DFT results

Formula & Symmetry & Case & Method & ΔE$_{sub}$ [eV] \\
\hline
Al1 As1 Bi1 In1 & No. 160 & As-site Se, site fraction 1/7 & PET-OMat-S (machine-learned potential) & -0.4 \\